DFT results

formula	space group	system	functional	remark	result	experiment
ScGe2SbTe5	P3m1, trigonal	neutral antimony vacancy, 36-atom cell, from the pure elements	rev-vdW-DF2	-	E_f 1.25 eV	-
CaCd2As2(11-20)	P-3m1, trigonal	8.9 Å film	PBE0@PBE	-	ionization energy 4.91 eV	-
wurtzite InSb(10-10)	P6_3mc, hexagonal	12.1 Å film	DFT (PBE)	-	computed band gap 0.50 eV	bulk InSb (zincblende, F-43m): band gap 0.17 eV (300 K)
Ga2TeSe	R3m, rhombohedral	atomically thin sheet, 4 layers	PBE+D3	doubtful	conduction band minimum below the vacuum level 5.06 eV	-
TiMoSe4	P-6m2	As substituting for Se (next to 3 Mo), 1 in 16	GFN1-xTB (tight binding)	-	density of electronic states g(E) within roughly 0.4 eV on either side of the Fermi level 0.806 states/eV per atom	-
GeSSe	P2/m, monoclinic	-	PBE+D3(BJ)	-	average spacing between adjacent layers 5.878 Å	-
In2GaAsP2(010)	Cc, monoclinic	12.3 Å film	DFT (LDA)	-	conduction band minimum below the vacuum level 4.14 eV	-
BiSbBr6	R3, rhombohedral	atomically thin sheet, 3 layers	r2SCAN+rVV10	-	conduction band minimum below the vacuum level 4.21 eV	-
CoAl(11-20)	R-3m, rhombohedral	9.4 Å film	DFT (PBEsol)	-	total magnetic moment per atom 0.37 μB per atom	-
Fe2TeSO8F2	C2, monoclinic	-	DFT (PBE)	not the ground state; doubtful	hole effective mass mh* harmonically averaged over directions 1.260 mₑ	-
InN	-	-	DFT (r2SCAN)	doubtful: the gap is so narrow that the bands may be crossed or inverted	computed min. direct gap 0.065 eV	band gap 0.7 eV (wurtzite, 298 K, approximate)
Mg2CdZnTe4	P1	neutral Mg-on-Zn antisite (site 2 of 2), 32-atom cell	RPBE	-	computed width of the largest electronic gap close to EF 1.588 eV; computed gap between the highest occupied and lowest unoccupied levels 1.588 eV	-
chalcopyrite CuAlSe2(110)	-	10.0 Å film	r2SCAN0	-	computed min. direct gap 3.367 eV	bulk CuAlSe2 (chalcopyrite, I-42d): band gap 2.7 eV (298 K)
In2S3	R-3c, rhombohedral	-	PBE+D2	-	computed band gap 0.24 eV	In2S3 (I41/amd): band gap 2.1 eV
KCl	-	-	DFT (PBEsol)	-	cell parameter a 6.223 Å	a = 6.28 Å (298 K, x-ray diffraction)
Y2Sc3Al3N8	Pmm2, orthorhombic	-	PET-OMat-S (machine-learned potential)	-	average volume per atom 11.3 A^3/atom	-
ZrTiN2	R-3m, rhombohedral	neutral nitrogen vacancy, 28-atom cell	DFT (PBE)	-	density of electronic states g(E) within roughly 0.4 eV on either side of the Fermi level 0.412 states/eV per atom	-
MoSi3C4	P3m1, trigonal	silicon-site aluminum (site 3 of 3), 1 in 12	DFT (PBEsol)	-	substitution energy 1.09 eV	-
Ti2VCN2	P3m1, trigonal	neutral nitrogen vacancy (next to 3 Ti and 3 V), 24-atom cell	DFT (PBEsol)	-	average outward breathing displacement of the defect's nearest neighbours 0.059 Å; maximum host-atom displacement 0.084 Å	-
laitakarite (Bi4Se3)	-	bismuth-site antimony (next to 6 Se), 1 in 16	PBE+D3	-	substitution energy 0.31 eV	-
Al2GaP2As	P3m1	(11-20) surface, 5.9 Å film	SCAN	-	ionization energy 5.71 eV	-
LiGaS2	I-42d, tetragonal	sulfur-site bromine, 1 in 16	PBE+D3(BJ)	doubtful: it includes the strain energy of another functional's geometry	substitution energy 1.56 eV	-
MoSeTe	R3m	-	DFT (LDA)	-	bulk modulus K 50 GPa	-
MoVS4	P-3m1, trigonal	-	DFT (PBE)	-	density of electronic states g(E) within roughly 0.4 eV on either side of the Fermi level 0.270 states/eV per atom; spin polarization P close to the Fermi level -19.03 %; maximum atom-resolved spin moment 0.698 Bohr magnetons	-